DFT results

When a vacuum-separated ZrO2 (-101) slab containing 8 cation layers and constructed from the monoclinic structure (space group P21/c) (biaxial strain ε = -1.5%, bare surfaces) is calculated with r²SCAN+rVV10 (remark: not checked against measurements), the σ_xx of the identically strained bulk (x ∥ 5.16 Å in-plane lattice vector, tensile > 0) is -4.70 GPa, the in-plane stress perpendicular to the 5.16 Å cell edge in the bulk crystal at the same strain (tensile positive) is -5.37 GPa, the magnitude of the in-plane shear stress along the 5.16 Å cell edge in the bulk crystal at the same strain is 0.03 GPa, the tensile surface stress along the 5.16 Å in-plane lattice vector (compression negative) is 1.71 N/m, the surface stress perpendicular to the 5.16 Å cell edge (tensile positive) is 5.42 N/m and the absolute value of the shear surface stress τ_xy with x parallel to the 5.16 Å lattice vector is 0.01 N/m.